Simulation summary

DFT-HSE06 run on CdGeK₂ in Cmcm, under 3 GPa pressure finished: longest K–neighbour distance in the first coordination sphere = 4.258 angstrom, volumetric strain = -12.67 %